DFT-LDA gives YAgSe<sub>2</sub> [No. 12] (+3% biaxial strain in the (100) plane, other dimensions held) a calculated minimum direct band gap of 1.536 eV.

MS2 gives Hg3PbS2Se2 [Cmm2] a calculated minimum direct band gap of 0.908 eV.

vdW-DF2 gives LiSr<sub>2</sub>AgO<sub>4</sub> [No. 123] a calculated minimum direct band gap of 0.516 eV.

B1WC gives Ag<sub>4</sub>HgGe<sub>2</sub>O<sub>7</sub> [No. 9] a calculated minimum direct band gap of 1.123 eV.